Computed values

| compound | system | theory | remark | result |
|---|---|---|---|---|
| gas-phase dissociative ionization e⁻ + AsCl2(OtBu) → AsCl(OtBu) + Cl⁺ + 2 e⁻ | - | CCSD(T)//ωB97X-D3(BJ) | not checked against measurements | thermochemical threshold at 0 K 16.19 eV |
| amorphous Al₂O₃ surface at a coverage of 7.2 F atoms per nm² | C atom (bonded to 3 F and C; one of 2 alike) of intact adsorbed hexafluoroacetylacetone (enol), coverage 0.90 per nm² | PBEsol ΔSCF on r²SCAN+rVV10 geometries | not checked against measurements; one small patch, and a learned potential made the glass; the surface is metastable, as it has a lower form | C 1s binding energy shift referenced to gas-phase 1,1,1,5,5,5-hexafluoro-2,4-pentanedione (C bonded to 3 F and C), mean over 2 such atoms 0.00 eV |